When Ir<sub>6</sub>Zn<sub>3</sub>AlGa<sub>2</sub> in Cmmm, orthorhombic is calculated with optB88-vdW (remark: doubtful: it includes the strain energy of another functional's geometry), the alloy formation enthalpy from the P4/mmm parent compounds Ir<sub>2</sub>ZnAl and Ir<sub>2</sub>ZnGa is 1.949 meV per atom.